Calculated properties

crystal & space group & case & theory & result \\
\hline
monoclinic GaSi$_{3}$C$_{3}$N & No. 6 & - & r2SCAN meta-GGA & length of lattice vector a 5.073 Å; length of lattice vector b 3.093 Å; length of lattice vector c 5.366 Å; volumetric mass density 4.025 g cm⁻³; mean nearest-neighbor separation 1.860 Å; β (conventional cell) 90.25 ° \\
Na5H3F2 & C2/m & - & r2SCAN meta-GGA & mean bond length between the Na site and its 6 nearest neighbours 2.350 Å \\
hexagonal CaSiTeO$_{6}$ & No. 188 & uniaxial [0001] strain of +3% & r2SCAN meta-GGA & strain energy 4.978 meV/atom; uniaxial tensile stress (negative in compression) 4.394 GPa \\
triclinic ZnIn$_{2}$S$_{2}$Se$_{2}$ & No. 1 & - & HLE17 & electron effective mass 0.25 mₑ \\